DFT results

[DD-r2SCAN] monoclinic HfO2 (P21/c), Te on O's site, on the O site with 4 Hf neighbours at a mean 2.20 Å, net spin 1 μB at charge +3 and 0 μB at charge +2, in a metastable form at charge +2 (remark: it has rearranged away from the named sites; one charge is never the lowest (negative U); the host also self-traps holes; such values missed their lab check): vertical photoluminescence energy for hole capture at charge +2 = 1.59 eV, vertical photoionization energy for hole emission from charge state +3 = 4.21 eV